Simulation summary

[mBEEF] CaZr2Ir2 in I4/mmm: electronic density of states near the Fermi level (within about 0.2 eV) = 0.695 states/eV per atom
[DFT (r2SCAN)] BaGaSiF in P4/nmm, using the BaAlSiF cell parameters (remark: doubtful): electronic density of states near the Fermi level (within about 0.2 eV) = 0.097 states/eV per atom